First-principles data

Calculations on an I atom (bonded to Ti, and to Ir of the surface) of intact adsorbed TiI4 on Ir(111)-(2×2)-O (θ = 1/4, fcc sites) (at a coverage of 0.98/nm²) with r2SCAN+rVV10 (remark: at best metastable, as a reacted form is lower; a bond of the surface opens) yield a length of the I–Ti bond of 2.97 Å, an I–Ir(surf) bond length of 2.65 Å and a z coordinate relative to the highest non-hydrogen atom of the slab without adsorbate of 1.5 Å.